{"formula": "alpha-Al2O3", "sg": "R-3c", "case": "C_O-H_i, charge state -1, C1 symmetry", "xc": "RPBE at r2SCAN's lattice", "d(C–H) at the defect [Å]": 1.087}
{"formula": "pristine p(2×2)-reconstructed Si(100) with buckled dimers", "case": "C atom (in CH3In; bonded to 3 H and In) of reacted InMe3 (split into CH3In (on Si) and 2 × CH3 (on Si)), adsorbate coverage of 0.85 per nm²", "xc": "r2SCAN+rVV10", "remark": "other products may be lower", "carbon–hydrogen bond length [Å]": 1.09, "carbon–indium bond length [Å]": 2.17, "height h above the top non-H atom of the adsorbate-free slab [Å]": 2.5}
{"formula": "amorphous HfO2 with 6.7 OH groups/nm²", "case": "C atom (in C5H9O2; bonded to 3 H and C; one of 3 alike) of reacted tBuCOOH (split into C5H9O2 (on Hf) and H (on O)), adsorbate coverage of 0.84 per nm²", "xc": "r2SCAN+rVV10", "remark": "one small patch, and a learned potential made the glass; other products may be lower", "carbon–hydrogen bond length [Å]": 1.09, "r(C-C) [Å]": 1.53, "height h above the top non-H atom of the adsorbate-free slab [Å]": 1.5}
{"formula": "Ir(111) surface with a 1/4 ML (2×2) oxygen overlayer in fcc hollow sites", "case": "C atom (in CH3Al; bonded to 3 H and Al) of reacted AlHMe2 (split into CH3Al (on Ir and O), H (on Ir) and CH3 (on O)), adsorbate coverage of 0.98 per nm²", "xc": "r2SCAN+rVV10", "remark": "other products may be lower", "carbon–hydrogen bond length [Å]": 1.09, "carbon–aluminum bond length [Å]": 1.94, "height h above the top non-H atom of the adsorbate-free slab [Å]": 2.6}
{"formula": "low-cristobalite SiO2 (101) facet terminated by single silanols at 4.9/nm²", "case": "C atom (in a molecule with no bond to the surface; bonded to 3 H and S) of intact adsorbed MeSO3H, adsorbate coverage of 0.61 per nm²", "xc": "r2SCAN+rVV10", "carbon–hydrogen bond length [Å]": 1.09, "carbon–sulfur bond length [Å]": 1.77, "height h above the top non-H atom of the adsorbate-free slab [Å]": 1.4}
{"formula": "bare Mo(110)", "case": "C atom (bonded to 3 H and N; one of 2 alike) of intact adsorbed 1,3-dimethylimidazol-2-ylidene, coverage 0.89 per nm²", "xc": "r2SCAN+rVV10", "carbon–hydrogen bond length [Å]": 1.09, "carbon–nitrogen bond length [Å]": 1.46, "height h above the top non-H atom of the adsorbate-free slab [Å]": 3.2}
{"formula": "bare, unpassivated (100) TiN", "case": "C atom (bonded to 3 H and C) of intact adsorbed EtCOOH, adsorbate coverage of 0.86 per nm²", "xc": "r2SCAN+rVV10", "remark": "at best metastable, as a reacted form is lower", "carbon–hydrogen bond length [Å]": 1.09, "r(C-C) [Å]": 1.52, "height h above the top non-H atom of the adsorbate-free slab [Å]": 4.7}
{"formula": "bare, unpassivated (10-10) AlN", "case": "C atom (in C2H5S; bonded to 3 H and C) of reacted EtSH (split into C2H5S (on Al) and H (on N)), adsorbate coverage of 1.08 per nm²", "xc": "r2SCAN+rVV10", "remark": "other products may be lower", "carbon–hydrogen bond length [Å]": 1.09, "r(C-C) [Å]": 1.52, "height h above the top non-H atom of the adsorbate-free slab [Å]": 3.3}
{"formula": "clean (111) surface of aluminum", "case": "C atom (in C2H6Ga; bonded to 3 H and Ga; one of 2 alike) of reacted GaMe3 (split into C2H6Ga (on Al) and CH3 (on Al)), adsorbate coverage of 0.91 per nm²", "xc": "r2SCAN+rVV10", "remark": "other products may be lower", "carbon–hydrogen bond length [Å]": 1.09, "carbon–gallium bond length [Å]": 1.99, "height h above the top non-H atom of the adsorbate-free slab [Å]": 3.4}
{"formula": "buckled-dimer Si0.5Ge0.5(100)p(2×2) surface without adsorbates", "case": "C atom (bonded to H and 2 C) of intact adsorbed hexafluoroacetylacetone (enol), adsorbate coverage of 0.82 per nm²", "xc": "r2SCAN+rVV10", "remark": "one random arrangement of the alloy", "carbon–hydrogen bond length [Å]": 1.08, "lower end of the C–C bond-length range [Å]": 1.34, "longest C–C bond [Å]": 1.49, "height h above the top non-H atom of the adsorbate-free slab [Å]": 2.2}
{"formula": "clean (0001) surface of ruthenium", "case": "C atom (in C10H9Ru; bonded to H and 2 C, and to 2 Ru of the surface; one of 2 alike) of reacted RuCp2 (split into C10H9Ru (on Ru) and H (on Ru)), adsorbate coverage of 0.99 per nm²", "xc": "r2SCAN+rVV10", "remark": "other products may be lower", "carbon–hydrogen bond length [Å]": 1.16, "lower end of the C–C bond-length range [Å]": 1.47, "longest C–C bond [Å]": 1.48, "shortest C–Ru bond length to the surface [Å]": 2.16, "C-Ru bond length to surface (max) [Å]": 2.29, "height h above the top non-H atom of the adsorbate-free slab [Å]": 1.9}
{"formula": "amorphous InGaZnO4 with 6.9 OH groups/nm²", "case": "C atom (in C2H5Zn; bonded to 2 H, C and Zn) of the adsorbed product of the step O-H* + ZnEt2 → O-ZnEt* + C2H6, adsorbate coverage of 0.86 per nm²", "xc": "r2SCAN+rVV10", "remark": "one small patch, and a learned potential made the glass; the surface is metastable, as it has a lower form; the product may have lower forms", "carbon–hydrogen bond length [Å]": 1.09, "r(C-C) [Å]": 1.53, "carbon–zinc bond length [Å]": 1.93, "height h above the top non-H atom of the adsorbate-free slab [Å]": 2.8}